Simulation summary

r²SCAN run on GaAl5 (space group P-3m1) finished: resistivity × MFP, worst axis = 6.00 ×10⁻¹⁶ Ω m²
r²SCAN run on Rh3Sb (space group P63/mmc) finished: resistivity × MFP, worst axis = 15.0 ×10⁻¹⁶ Ω m²
r²SCAN run on LaGd2Mg3Ir2Pt (space group Amm2) finished: resistivity × MFP, worst axis = 44.9 ×10⁻¹⁶ Ω m²
r²SCAN run on Sc2PTe (space group R-3m) finished: resistivity × MFP, worst axis = 52.5 ×10⁻¹⁶ Ω m²
r²SCAN run on La3Fe7Ga2 (space group R-3m) finished: resistivity × MFP, worst axis = 42.6 ×10⁻¹⁶ Ω m²
r²SCAN run on BaMg5Si2 (space group Immm) finished: resistivity × MFP, worst axis = 80.3 ×10⁻¹⁶ Ω m²
r²SCAN run on La3Ni2Ga4 (space group C2/m) finished: resistivity × MFP, worst axis = 52.7 ×10⁻¹⁶ Ω m²
r²SCAN run on Zr6RhGa2 (space group P-62m) finished: resistivity × MFP, worst axis = 21.3 ×10⁻¹⁶ Ω m²
r²SCAN run on In2Ga2Sn (space group C2/m) finished: resistivity × MFP, worst axis = 20.1 ×10⁻¹⁶ Ω m²
r²SCAN run on CaAuGa (space group Pnma) finished: resistivity × MFP, worst axis = 28.6 ×10⁻¹⁶ Ω m²
r²SCAN run on LaCu9Al2 (space group I41/amd) finished: resistivity × MFP, worst axis = 13.4 ×10⁻¹⁶ Ω m²
r²SCAN run on CoPd2Se4 (space group Imma) finished: resistivity × MFP, worst axis = 26.5 ×10⁻¹⁶ Ω m²